First-principles data

## threefold-coordinated Si atom bonded to two N and one O, close to the Si4O5N2/Si(001) interface, 1.9 Å into the amorphous Si4O5N2 from interface 1, total charge 0, reaction: Si-H + H2S → Si-SH + H2
r2SCAN+rVV10 results
remark: one path at one site in one model; an end point may not be fully relaxed; not checked against measurements
energy of the initial state relative to the neutral passivated site alone and H2S in the gas: -0.38 eV
energy of the transition state relative to the neutral passivated site alone and H2S in the gas: 1.81 eV